DFT results

Crystal; System; Functional; Remark; Oxygen-17 quadrupolar coupling C_Q [MHz]; η (EFG)
InGaZnO₄ (amorphous, quench rate = 3 K/ps); "O atom (bonded to 2 In and 1 Ga; 3.40 Å from the defect) at an O vacancy holding one H (charge -1; as H on metal; the missing O was bonded to 2 Ga and 1 Zn; nearest metals Ga at 1.6 Å, Zn at 1.7 Å, Ga at 2.1 Å, Ga at 3.1 Å and Zn at 3.5 Å)"; DFT-r2SCAN; "such values missed their lab check; a learned potential made the glass; it may ionize in a larger cell; metals trap two of the electrons, and in HSE06 such forms are almost never as stable as charge +1"; 5.61; 0.42